First-principles data

harmonic transition-state theory on rev-vdW-DF2 gives the reaction Ir(Cp)* → Ir(cyclo[CCHCHCHCH])* + H* on Ir(111) (remark: this method missed its lab check on barriers; an adsorbate's ring lies on the surface, and has nearly left its metal) a log10 of the reverse reaction rate per site in s⁻¹ at unit coverages and 300 °C of 6.3.
harmonic transition-state theory on r2SCAN+rVV10//rev-vdW-DF2 predicts that the elementary step Al(Me-amd)I2* → AlI2* + Me-amd* on the Al-terminated Ni2Al3(10-11) surface (Me-amd: N,N'-dimethylacetamidinate) (remark: the same calculation in rev-vdW-DF2 missed its lab check on barriers; only an estimate, as no saddle converged) has a log10 of the reverse reaction rate per site in s⁻¹ at unit coverages and 300 °C of -0.8 and a log10 of the reaction probability per incident gas molecule at 300 °C of 0.0.
harmonic transition-state theory on optB88-vdW//rev-vdW-DF2 gives *H2O2 → *OOH + *H on CO*-precovered Rh(111), 9.9 CO* nm⁻² (cell cross-section 1.01 nm^2) (remark: the same calculation in rev-vdW-DF2 missed its lab check on clean surfaces' barriers; an adsorbed state may be short-lived) a log10 of the reverse reaction rate per site in s⁻¹ at unit coverages and 300 °C of 7.5.
harmonic transition-state theory on r2SCAN+rVV10//rev-vdW-DF2 predicts that the reaction H2* → 2 H* on Al/Ni-terminated NiAl(110) precovered with 14.9 H per nm² (cell cross-section 0.94 nm^2) (remark: the same calculation in rev-vdW-DF2 missed its lab check on clean surfaces' barriers; the layer rearranges into a higher form than its reference, and a lower one may exist; DFT didn't follow the whole path) has a log10 of the reverse reaction rate per site in s⁻¹ at unit coverages and 300 °C of 7.3.
harmonic transition-state theory on RPBE//rev-vdW-DF2 predicts that the reaction HCOOH* → CHOH* + O* on Ru(0001) precovered with 1.3 COD per nm² (1.59 nm² cell, cod: 1,5-cyclooctadiene) (remark: an adsorbed state may be short-lived) has a log10 of the reverse reaction rate per site in s⁻¹ at unit coverages and 300 °C of 5.0.